According to CCSD(T)//ωB97X-D3(BJ), the reaction Sc(NH2)2(g) + e⁻ → Sc(NH2)(g) + NH2⁻(g) (remark: not checked against measurements; spin-contaminated) has a thermochemical threshold at 0 K of 3.12 eV.
At the DFT (r2SCAN) level, an In atom (bonded to 5 O at 2.08 to 2.23 Å) (the lower in coupling of 2 such) in amorphous In2O3 (defect-free, quenched sample 4) (remark: such values missed their lab check, which had only other elements; a learned potential made the glass; the sign means little, as η is near 1) shows a C_Q (e²qQ/h) of ¹¹⁵In of -92 MHz and an asymmetry parameter η of the electric field gradient tensor of 0.93.
At the LAK on r2SCAN geometries level, an In atom (neighbours O at 2.12, 2.16, 2.18, 2.22 and 2.33 Å; nearest metal Ga at 2.97 Å; 5.89 Å from the defect) at an O vacancy (charge +1; the missing O was bonded to 1 Ga and 2 Zn; nearest metals Ga at 1.8 Å, Zn at 1.9 Å, Zn at 2.2 Å, Zn at 3.2 Å and Zn at 3.5 Å) in amorphous InGaZnO4 of low density (5.53 g/cm³) (remark: a learned potential made the glass; this form is never the stable one in HSE06) shows a site-projected s spin magnetisation (PAW sphere) of 0.021 electrons, a p contribution to the atom's net spin in its projector augmented-wave (PAW) sphere of 0.023 electrons and a d-projected spin population within the atomic PAW sphere of 0.012 electrons.
At the transition-state theory on ωB97M(2)//PBE0-D3(BJ) level, the gas-phase reaction Zr(NMe2)3(OiPr) → Zr(NMe2)3(OH) + propene (remark: not checked against measurements) shows a common logarithm of the unimolecular rate coefficient in the high-pressure limit (s⁻¹), 200 °C of -16.8, a common logarithm of the unimolecular rate coefficient in the high-pressure limit (s⁻¹), 300 °C of -11.5 and a common logarithm of the unimolecular rate coefficient in the high-pressure limit (s⁻¹), 400 °C of -7.7.
According to RPBE//rev-vdW-DF2, the reaction SiCl3N(CH3)2(a) → SiCl2N(CH3)2(a) + Cl(a) on δ-Ni2Si(100), Ni termination, b < a < c axis convention has a barrier height from the adsorbed reactant to the transition state of 0.42 eV and a saddle-point energy with respect to the gaseous reactant of 0.46 eV.
At the RPBE level, the Σ9 (110) twist grain boundary in fcc Cu (remark: the same calculation in r2SCAN missed its lab check) shows a grain-boundary energy, γ_GB of 0.857 J/m^2.
At the r2SCAN+rVV10//rev-vdW-DF2 level, CH2* + O* → CH* + OH* on Mo(110) (remark: not checked against measurements) shows a reaction energy relative to isolated adsorbed species, without coadsorbate interactions of 0.32 eV.
According to transition-state theory on rev-vdW-DF2//r2SCAN+rVV10, (cyclopentadienyl)tris(dimethylamido)hafnium adsorbed on a full inhibitor layer of iodoethane (bound by EtI → C2H5* + I*; 1.7 per nm²) on amorphous HfO2 with 6.7 OH/nm² (1.19 nm² cell, gas at 10 Pa) (remark: not checked against measurements; one patch of a glass that a learned potential made; with estimated vibrations) has a log10 of the equilibrium fractional coverage by the intact molecule at 250 °C, ignoring reactions of -7.2.
At the PBEsol ΔSCF on r2SCAN+rVV10 geometries level, a C atom (bonded to 3 H and Al; C-Al 1.94 Å) of intact adsorbed AlMe2(OiPr) on surface of dried amorphous SiO2, with exposed Si atoms under strain and 1.4 free OH per square nanometre (coverage 0.69 per nm²) (remark: not checked against measurements; one small patch, and a learned potential made the glass; the surface is metastable, as it has a lower form; at best metastable, as a reacted form is lower) shows a C 1s core-level shift (CLS) referenced to C coordinated by 3 H and Al in the free Al(CH3)2(OiPr) molecule of -0.78 eV.
According to binary-encounter-Bethe (BEB) theory on Hartree-Fock orbitals with an ωB97M-V threshold, gaseous SeO2Cl2 (name: dichlorodioxoselenium) (remark: not checked against measurements) has a Maxwellian electron-impact ionization rate coefficient at T_e = 2 eV of 1e-16 m³/s, a Maxwellian electron-impact ionization rate coefficient at T_e = 3 eV of 1.2e-15 m³/s, a Maxwellian electron-impact ionization rate coefficient at T_e = 5 eV of 1e-14 m³/s and a Maxwellian electron-impact ionization rate coefficient at T_e = 10 eV of 6.3e-14 m³/s.
At the RPBE level, the Pt atom at the [1-210]-axis symmetric tilt grain boundary on the (10-12) plane of hcp Ru (one solute atom per 0.69 nm²) (remark: the same calculation in r2SCAN missed its lab check) shows a min E_seg vs. substitutional solute in bulk Ru (E_seg < 0: segregation favored) of -0.17 eV.
At the B2GP-PLYP-D3(BJ)//ωB97X-D3(BJ) level, the gas-phase dissociative ionization e⁻ + V(O)Me3 → V(O)Me2 + CH3⁺ + 2 e⁻ (remark: not checked against measurements) shows a thermochemical threshold at 0 K of 12.48 eV.
According to DFT (r2SCAN), interstitial H near the interface of amorphous ZrO2 on amorphous Al2O3 (3.3 Å into the amorphous ZrO2 from interface 1, bonded to 1 O at charge +1, bonded to 2 Zr at charge -1) (remark: one site in one model; one charge is only metastable; the glass itself may hold the carrier; the same calculation in HSE06 missed its lab check) has a thermodynamic transition level ε(+1/0) relative to the valence band maximum of amorphous ZrO2 of 4.83 eV.
At the RPBE//r2SCAN+rVV10 level, the reaction Al* + 3 F* + 2 Al(CH3)3(g) → Al vacancy + 3 AlF(CH3)2(g) at a top Al atom (originally bonded to 5 F) on α-AlF3(11-20) (1.39 nm² cell) (remark: r2SCAN+rVV10 missed its lab check on which materials etch) shows an overall reaction energy per removed atom of 1.66 eV.
According to DD-PBE0, F on O's site in amorphous In-Ga-Zn oxide (In:Ga:Zn = 4:2:3) (at an O site originally bonded to Ga at 1.83 Å, Zn at 2.03 Å, In at 2.18 Å) (remark: a learned potential made the glass; not checked against measurements; one site in one model) has an O vacancy filling energy relative to ½F2 (q = 0 empty, q = +1 filled, E_F at the CBM, negative if exothermic) of -4.69 eV and an O vacancy filling energy relative to ½F2 (q = +2 empty, q = +1 filled, E_F at the CBM, negative if exothermic) of -5.38 eV.
According to optB88-vdW//rev-vdW-DF2, the reaction Al(CH3)2Cl* → Al(CH3)2* + Cl* on Al/Co-terminated CoAl(110) (remark: the same calculation in rev-vdW-DF2 missed its lab check; it probably has a faster way to split; no saddle was found on the path) has a forward barrier on the proposed reaction coordinate, measured from the adsorbed reactant of 0.00 eV and a top of the proposed energy profile, with the gas-phase reactant as the zero of energy of -1.54 eV.
According to r2SCAN+rVV10, the etch step *RhBr2 + *Br → RhBr3(g) (the Rh is an adatom, and takes Br from the terrace) on Rh(111) with 1.0 Br per nm² on its terrace (0.99 nm² cell) (remark: r2SCAN+rVV10's magnetism here may be an artefact) has an interatomic Rh-Br distance in the activated complex (bond made by the reaction) of 2.74 Å, a Rh–Br separation at the saddle point (shortest of 3 bonds broken in the reaction) of 2.49 Å, a length of the longest of 3 scissile Rh-Br bonds in the transition-state geometry of 3.70 Å and a lower bound on the magnitude of the transition-state imaginary frequency of 37 cm-1.
According to r2SCAN+rVV10, the reaction MoO2(acac)2 → C10H13MoO6* + H* (by C-H scission; MoO2(acac)2 = bis(acetylacetonato)dioxomolybdenum) on bare tungsten(110) (1.48 nm² cell) (remark: this method missed its lab check on barriers; other bonds change too) has a transition-state level, with the zero of energy at the separated reactants of -6.31 eV and a largest step barrier relative to a minimum on the path of 0.27 eV.
At the DFT (PBEsol) level, a single Mo adatom on graphene (unreacted with the surface) (remark: the same calculation in r2SCAN+rVV10 missed its lab check) shows an E_bind vs. free atom (> 0 if bound) of 0.40 eV.
According to transition-state theory on CCSD(T)//PBE0-D3(BJ), the gas-phase reaction AlH2(NEt2) → AlH3 + EtN=CHMe (remark: not checked against measurements; the saddle lies below the separated products) has a common logarithm of the unimolecular rate coefficient in the high-pressure limit (s⁻¹), 200 °C of -2.8, a common logarithm of the unimolecular rate coefficient in the high-pressure limit (s⁻¹), 300 °C of 0.0 and a common logarithm of the unimolecular rate coefficient in the high-pressure limit (s⁻¹), 400 °C of 2.1.
According to r2SCAN+rVV10, NH3 adsorbed on GaAs(100)-(2×2), ending in As-S pairs (coverage 0.78 per nm², intact) has a surface deformation energy of 0.24 eV, a distortion energy of the adsorbate, E_dist,ads of 0.00 eV, an adsorbate-surface interaction energy relative to the deformed fragments of -0.77 eV, a nonlocal dispersion contribution to the adsorption energy of -0.14 eV, a change in vibrational zero-point energy (ZPE) due to adsorption of 0.09 eV and an ω_max of the adsorbate (harmonic) of 3570 cm-1.
According to r2SCAN+rVV10, the reaction SH* → S* + H* (decomposition of an adsorbed fragment; the group's H moves to a surface Si atom that is two bonds from its site, and its S atom bonds to a surface Si atom that is two bonds from its site) at the two atoms of one dimer (Si-SH and Si-H) on Si(001)-(2×1), bare except at the reaction site (2.36 nm² cell) (remark: not checked against measurements; its electronic state is in doubt) has a reaction energy (ΔE_rxn) of -0.44 eV.
At the rev-vdW-DF2 level, NO/Si-terminated CoSi2(111) with an Co precoverage of 2.7 nm⁻² (1.12 nm² cell) (remark: the program warned about an electronic state) shows a shortest N–Co bond length between adsorbate and surface of 1.64 Å and a r(N–O) within the adsorbate of 1.17 Å.
According to r2SCAN on r2SCAN+rVV10 geometries, a C atom (bonded to 3 H and N, and to Ru of the surface; one of 4 alike) of intact adsorbed Ta(NMe2)5 on bare RuAl(110) (coverage 1.00 per nm²) (remark: at best metastable, as a reacted form is lower) has a ground-state Bader charge of C of 0.25 e, an atoms-in-molecules (AIM) charge on C with the core vacancy present and its charge counted of -0.80 e, an increase in the adsorbate's Bader electron population with the core hole (an overestimate of the charge transfer) of 0.62 and a CLS_max − CLS_min for C 1s over like atoms (initial state) of 0.17 eV.
According to hybrid DFT (HSE06), Te on O's site in monoclinic ZrO2 [P21/c] (on the O site with 3 Zr neighbours at a mean 2.09 Å, net spin 1 μB at charge +1 and 0 μB at charge 0) (remark: it has rearranged away from the named sites; one charge is never the lowest (negative U); the host also self-traps holes; such barriers missed their lab check, and real ones can be far lower) has an activation barrier for capture of a hole at charge 0, Marcus model of 0.64 eV.
According to B3LYP-D4/C-PCM with no outer waters, C5H7NO4²⁻ in water (singlet; ligand, in any protonation state: L-glutamate) has a highest harmonic vibrational frequency of 3552 cm-1.
At the LAK with a full core hole on r2SCAN geometries level, an O atom (neighbours Zn at 1.95 Å (which has 4 O), Zn at 2.04 Å (4 O), In at 2.10 Å (5 O), In at 2.14 Å (6 O)) in amorphous indium gallium zinc oxide with an atomic ratio of In:Ga:Zn = 1:3:2 (defect-free, quenched sample 2, 1 eV broadening, energy scale calibrated to ZnO's measured peak) (remark: such values missed their lab check; a learned potential made the glass) shows a leading-edge position of the O K-edge XAS at σ_abs = 0.25 Mb of 531.89 eV, an intensity-weighted mean energy of the O K-edge absorption (528–548 eV) of 538.78 eV, an O K-edge XAS peak position (1st of 4 peaks) of 533.6 eV, an absorption peak position E_peak at the O K edge (peak 2 of 4) of 536.6 eV, an oxygen K-edge NEXAFS peak position (3rd peak out of 4) of 540.8 eV and a photon energy of the 4th of 4 absorption maxima at the oxygen K edge of 544.6 eV.
According to r2SCAN on r2SCAN+rVV10 geometries, one Ar atom in a-Al2O3 (at one cell's lowest site, centred 2.3 Å from the nearest atom of the undisturbed glass, closest contact Ar to Al 2.47 Å) (remark: not checked against measurements; a learned potential made the glass) has a solution energy (relative to the free gas, negative if bound) of 2.01 eV.
At the ωB97M-V/C-PCM//B3LYP-D4 level, the aqueous reaction between the HF2⁻ anion and SiF3-CH2SiH3 (a cluster analogue of SiC or SiCO) that breaks the Si–C linkage (3 further explicit waters, etchant at 1 mol/L, associative path) (remark: this method missed its lab check; the change with temperature is unreliable) shows a log10 k (Eyring, per bond, k in s⁻¹, 80 °C, 1 M etchant) of -5.3.
According to ωB97M-V//ωB97X-D3(BJ), the gas-phase dissociation GeF(dmamp)⁺ → Ge(dmamp) + F⁺ (dmamp: 1-dimethylamino-2-methyl-2-propoxo) (remark: not checked against measurements) has a reaction energy for dissociation at 0 K of 15.07 eV.
According to r2SCAN+rVV10, XeF2 adsorbed on Si0.5Ge0.5(100)-(2×1), with one H on each dimer atom (coverage 0.82 per nm², intact) (remark: one random arrangement of the alloy; at best metastable, as a reacted form is lower in r2SCAN+rVV10) has a surface deformation energy of 0.00 eV, a distortion energy of the adsorbate, E_dist,ads of 0.01 eV, an adsorbate-surface interaction energy relative to the deformed fragments of -0.34 eV, a nonlocal dispersion contribution to the adsorption energy of -0.18 eV, a change in vibrational zero-point energy (ZPE) due to adsorption of 0.01 eV and an ω_max of the adsorbate (harmonic) of 540 cm-1.
According to transition-state theory on rev-vdW-DF2//r2SCAN+rVV10, the reaction MoCl5 → MoCl5* (between the inhibitors) at a full inhibitor layer of butylphosphonic acid (bound by BuPO3H2 → PC4H10O3* + H*; 3.8 per nm²) on bare C54 TiSi2(001) surface (1.57 nm² cell, gas at 10 Pa) (remark: not checked against measurements; each molecule is taken to wait as the bound ion; from a constrained structure, not a true saddle; the adsorbed precursor is ionized, so this holds only at about one per cell; the product can fall back, so it assumes a further step that takes 1 s; the slab has a lower form; the top may be a constrained point on the way into the layer; with estimated vibrations) has a base-10 logarithm of the per-site net rate in s⁻¹ at 250 °C, assuming no competing reactions of -5.6, a base-10 logarithm of the per-site net rate in s⁻¹ at 400 °C, assuming no competing reactions of -6.3 and a base-10 logarithm of the per-site net rate in s⁻¹ at 550 °C, assuming no competing reactions of -8.0.